Calculated properties

Task: estimate the PBE+SOC result for CdSiSb2 in P4/mmm (on the lattice of ZnSiSb2).
Answer: calculated band gap 0.00 eV

Task: estimate the r²SCAN result for Sc2GaAlO6 in Cm.
Answer: calculated band gap 3.45 eV

Task: estimate the GGA-PBEsol result for In2Fe2CSe in P4mm (-0.8% biaxial strain in the (001) plane).
Answer: calculated band gap 0.00 eV

Q: What does GGA-PBE give for a two-dimensional crystal of GeBi2Te4 (ε_biax = +2% in plane)?
A: The calculated band gap is 0.82 eV.